Simulation summary

compound & space group & method & remark & maximum zone-center phonon frequency (no LO-TO splitting) [cm⁻¹] \\
\hline
RuRhAl$_{2}$ & P4/mmm, No. 123 & PBEsol & without LO-TO splitting & 355 \\